First-principles data

Ca4ZnIn in C2/c was studied in r²SCAN, where its formation energy per atom equals -0.3 eV atom⁻¹.
TaPd4Cu5 in P-1 was studied in r²SCAN, where its formation energy per atom equals -0.2 eV atom⁻¹.